First-principles data

Calculations on Y2RuAuC in P4/mmm with r²SCAN yield a width of the hyperbolic frequency range of 0.00 eV and an average interband ε₂ between 800 and 2500 nm of 21.
With r²SCAN, we obtain for the calcium palladium silicide CaPd₃Si₂ in P6/mmm, no. 191 a width of the hyperbolic frequency range of 0.00 eV and an average interband ε₂ between 800 and 2500 nm of 29.
Calculations on SrIn₂Sn₆ intermetallic in Cmmm, no. 65 with r²SCAN yield a width of the hyperbolic frequency range of 0.00 eV and an average interband ε₂ between 800 and 2500 nm of 86.
Calculations on CuGa intermetallic in P6/mmm, no. 191 with r²SCAN yield a width of the hyperbolic frequency range of 0.00 eV and an average interband ε₂ between 800 and 2500 nm of 41.
With r²SCAN, we obtain for Ba3Mg2Ag2Au4 in P-3m1 a width of the hyperbolic frequency range of 0.00 eV and an average interband ε₂ between 800 and 2500 nm of 26.
With r²SCAN, we obtain for Cu₂MgAsSe₄ in I4̄2m, no. 121 a width of the hyperbolic frequency range of 0.00 eV and an average interband ε₂ between 800 and 2500 nm of 5.4.
With r²SCAN, we obtain for MgZr2Ga9 in P4/mmm a width of the hyperbolic frequency range of 0.00 eV and an average interband ε₂ between 800 and 2500 nm of 54.
Calculations on the strontium hafnium selenide SrHf₄Se₈ in R3̄m, no. 166 with r2SCAN+rVV10 yield a width of the hyperbolic frequency range of 0.84 eV and an average interband ε₂ between 800 and 2500 nm of 0.56.